DFT results

r²SCAN gives a nitrogen dangling bond with two Si neighbours and one Ga neighbour plus an added F atom, near the interface of Si3N4 grown on the polar faces of Al0.25Ga0.75N (1.4 Å into the amorphous Si3N4 from interface 1, the metal face, (0001), of Al0.25Ga0.75N against Si3N4) (remark: one site in one model; a lower structure may be missing; the passivant doesn't stay bonded at the defect; the defect moves or rebonds away from this site; the same calculation in HSE06 missed its lab check) a thermodynamic charge-state transition energy (-1/-2) from the valence band top of Al0.25Ga0.75N of 2.23 eV.
r²SCAN predicts that V_Ga near the interface of SiO2 on polar Al0.25Ga0.75N surfaces (5.8 Å into the Al0.25Ga0.75N from interface 1, the metal face, (0001), of Al0.25Ga0.75N against SiO2, at a site bonded to 4 N) (remark: one site in one model; the defect moves or rebonds away from this site; includes a wider rearrangement of the stack; not converged with the cell's size; an unsure charge correction; the same calculation in HSE06 missed its lab check) has a thermodynamic charge-state transition energy (+3/0) from the valence band top of Al0.25Ga0.75N of 0.25 eV.
r²SCAN gives an N vacancy with added 2 H near the interface of Al2O3 on Al0.25Ga0.75N(0001) (1.5 Å into the Al0.25Ga0.75N from interface 1, the Ga face, (0001), of Al0.25Ga0.75N against Al2O3) (remark: one site in one model; the passivant doesn't stay bonded at the defect; the defect moves or rebonds away from this site; an unsure charge correction; its depth differs with its charge; the same calculation in HSE06 missed its lab check) a thermodynamic charge-state transition energy (+5/+3) from the valence band top of Al0.25Ga0.75N of 1.04 eV.